DFT results

Task: estimate the r2SCAN+U result for SrTi3(BO3)4 (C2).
Answer: mean Bader basin volume (Sr) 15.9 Å³, mean Bader basin volume (Ti) 7.8 Å³, mean Bader basin volume (B) 1.5 Å³ and mean Bader basin volume (O) 13.7 Å³

Q: What does r2SCAN give for La6MgGe2S14 (P3)?
A: The mean Bader basin volume (La) is 20.8 Å³, the mean Bader basin volume (Mg) is 5.7 Å³, the mean Bader basin volume (Ge) is 12.1 Å³ and the mean Bader basin volume (S) is 28.1 Å³.

Task: estimate the r2SCAN result for intermetallic Mg3InGa8 (P3m1).
Answer: mean Bader basin volume (Mg) 8.4 Å³, mean Bader basin volume (In) 24.9 Å³ and mean Bader basin volume (Ga) 22.4 Å³

Q: What does r2SCAN give for LiV3O8 (P21/m)?
A: The mean Bader basin volume (Li) is 3.4 Å³, the mean Bader basin volume (V) is 6.6 Å³ and the mean Bader basin volume (O) is 13.9 Å³.

Q: What does r2SCAN give for strontium iridium antimonide (SrIrSb) (Pnma)?
A: The mean Bader basin volume (Sr) is 17.9 Å³, the mean Bader basin volume (Ir) is 27.6 Å³ and the mean Bader basin volume (Sb) is 24.8 Å³.

Task: estimate the r2SCAN result for RaSrAm2O6 (P21/m).
Answer: mean Bader basin volume (Ra) 26.0 Å³, mean Bader basin volume (Sr) 18.2 Å³, mean Bader basin volume (Am) 15.6 Å³ and mean Bader basin volume (O) 14.9 Å³

Task: estimate the r2SCAN+rVV10 result for rubidium scandium plutonium sulfide (Rb2ScPuS4) (P2/m).
Answer: mean Bader basin volume (Rb) 26.9 Å³, mean Bader basin volume (Sc) 10.7 Å³, mean Bader basin volume (Pu) 20.4 Å³ and mean Bader basin volume (S) 31.2 Å³

Task: estimate the r2SCAN result for intermetallic Cu5Au4Ga (P-1).
Answer: mean Bader basin volume (Cu) 11.5 Å³, mean Bader basin volume (Au) 18.4 Å³ and mean Bader basin volume (Ga) 12.1 Å³

Q: What does r2SCAN give for CrB2O6 (Ibam)?
A: The mean Bader basin volume (Cr) is 6.9 Å³, the mean Bader basin volume (B) is 1.2 Å³ and the mean Bader basin volume (O) is 14.3 Å³.

Task: estimate the r2SCAN result for intermetallic Nb3In (P4/mmm).
Answer: mean Bader basin volume (Nb) 17.8 Å³ and mean Bader basin volume (In) 21.9 Å³

Task: estimate the r2SCAN+rVV10 result for CaGe3Cl8 (Cm).
Answer: mean Bader basin volume (Ca) 13.2 Å³, mean Bader basin volume (Ge) 18.2 Å³ and mean Bader basin volume (Cl) 32.2 Å³

Q: What does r2SCAN give for calcium rhodium silicide (CaRh6Si4) (P-6m2)?
A: The mean Bader basin volume (Ca) is 12.2 Å³, the mean Bader basin volume (Rh) is 16.9 Å³ and the mean Bader basin volume (Si) is 11.1 Å³.

Task: estimate the r2SCAN result for Hf2NbCo (P4/mmm).
Answer: mean Bader basin volume (Hf) 15.9 Å³, mean Bader basin volume (Nb) 22.2 Å³ and mean Bader basin volume (Co) 18.1 Å³

Q: What does r2SCAN give for La3Ta2As2N4 (I4/mmm)?
A: The mean Bader basin volume (La) is 19.3 Å³, the mean Bader basin volume (Ta) is 13.2 Å³, the mean Bader basin volume (As) is 28.7 Å³ and the mean Bader basin volume (N) is 13.5 Å³.

Task: estimate the r2SCAN+rVV10 result for C18H28N2O2 (P-1).
Answer: mean Bader basin volume (C) 8.5 Å³, mean Bader basin volume (H) 6.4 Å³, mean Bader basin volume (O) 16.8 Å³ and mean Bader basin volume (N) 10.1 Å³

Q: What does r2SCAN give for Hf8Co3Pd (C222)?
A: The mean Bader basin volume (Hf) is 17.7 Å³, the mean Bader basin volume (Co) is 19.1 Å³ and the mean Bader basin volume (Pd) is 22.5 Å³.

Task: estimate the r2SCAN result for lithium barium erbium sulfide (LiBaErS3) (Cmcm).
Answer: mean Bader basin volume (Li) 3.2 Å³, mean Bader basin volume (Ba) 26.5 Å³, mean Bader basin volume (Er) 14.8 Å³ and mean Bader basin volume (S) 31.7 Å³

Q: What does r2SCAN give for intermetallic Y4Ru2CuZn (R-3m)?
A: The mean Bader basin volume (Y) is 15.5 Å³, the mean Bader basin volume (Ru) is 29.3 Å³, the mean Bader basin volume (Cu) is 21.2 Å³ and the mean Bader basin volume (Zn) is 21.7 Å³.

Q: What does r2SCAN give for tantalum niobium gallium carbide (TaNbGaC) (P63mc)?
A: The mean Bader basin volume (Ta) is 13.8 Å³, the mean Bader basin volume (Nb) is 13.6 Å³, the mean Bader basin volume (Ga) is 18.8 Å³ and the mean Bader basin volume (C) is 11.0 Å³.

Q: What does r2SCAN give for intermetallic TiNi12Zn3 (P4/mmm)?
A: The mean Bader basin volume (Ti) is 8.7 Å³, the mean Bader basin volume (Ni) is 11.5 Å³ and the mean Bader basin volume (Zn) is 10.5 Å³.

Q: What does r2SCAN give for intermetallic CaIr2Zn3 (P6/mmm)?
A: The mean Bader basin volume (Ca) is 13.4 Å³, the mean Bader basin volume (Ir) is 23.1 Å³ and the mean Bader basin volume (Zn) is 14.4 Å³.

Q: What does r2SCAN give for Gd2Cr2C3 (C2/m)?
A: The mean Bader basin volume (Gd) is 16.8 Å³, the mean Bader basin volume (Cr) is 10.7 Å³ and the mean Bader basin volume (C) is 13.8 Å³.

Task: estimate the r2SCAN result for intermetallic Sc3Ag4 (I4/mmm).
Answer: mean Bader basin volume (Sc) 13.5 Å³ and mean Bader basin volume (Ag) 23.8 Å³

Task: estimate the r2SCAN+rVV10 result for potassium chromium hafnium selenide (K2CrHf2Se6) (C2/m).
Answer: mean Bader basin volume (K) 21.7 Å³, mean Bader basin volume (Cr) 12.3 Å³, mean Bader basin volume (Hf) 13.2 Å³ and mean Bader basin volume (Se) 34.5 Å³

Q: What does r2SCAN+rVV10 give for mercury thallium telluride (Hg2Tl6Te3) (P-1)?
A: The mean Bader basin volume (Hg) is 28.0 Å³, the mean Bader basin volume (Tl) is 30.6 Å³ and the mean Bader basin volume (Te) is 39.7 Å³.

Q: What does r2SCAN give for titanium indium antimonide (Ti8In2Sb) (C2/m)?
A: The mean Bader basin volume (Ti) is 15.1 Å³, the mean Bader basin volume (In) is 26.0 Å³ and the mean Bader basin volume (Sb) is 28.5 Å³.

Task: estimate the r2SCAN result for intermetallic Ca2IrPt3Ga4 (P-4m2).
Answer: mean Bader basin volume (Ca) 13.5 Å³, mean Bader basin volume (Ir) 23.0 Å³, mean Bader basin volume (Pt) 26.0 Å³ and mean Bader basin volume (Ga) 14.3 Å³

Q: What does r2SCAN+rVV10 give for TlBa2SbS5 (Cmc21)?
A: The mean Bader basin volume (Tl) is 22.7 Å³, the mean Bader basin volume (Ba) is 26.0 Å³, the mean Bader basin volume (Sb) is 21.0 Å³ and the mean Bader basin volume (S) is 29.4 Å³.

Task: estimate the r2SCAN result for hafnium platinum antimonide (Hf6PtSb2) (P-62m).
Answer: mean Bader basin volume (Hf) 17.4 Å³, mean Bader basin volume (Pt) 26.9 Å³ and mean Bader basin volume (Sb) 29.5 Å³

Q: What does r2SCAN give for hafnium titanium nitride (HfTi4N6) (Cmcm)?
A: The mean Bader basin volume (Hf) is 10.2 Å³, the mean Bader basin volume (Ti) is 7.5 Å³ and the mean Bader basin volume (N) is 11.7 Å³.

Q: What does r2SCAN give for intermetallic TiCoGa5 (P4/mmm)?
A: The mean Bader basin volume (Ti) is 11.0 Å³, the mean Bader basin volume (Co) is 13.2 Å³ and the mean Bader basin volume (Ga) is 16.1 Å³.

Task: estimate the r2SCAN result for intermetallic Ta3W4Mo2 (P-3m1).
Answer: mean Bader basin volume (Ta) 14.9 Å³, mean Bader basin volume (W) 17.9 Å³ and mean Bader basin volume (Mo) 15.7 Å³